According to DFT (r2SCAN), GdScO3 (space group R-3) has a constant-volume specific heat capacity at 298 K of 0.400 J/(g K).
According to DFT (r2SCAN), ordered In₀.₁₂₅Ga₀.₈₇₅N (space group Cm) has a constant-volume specific heat capacity at 298 K of 0.398 J/(g K).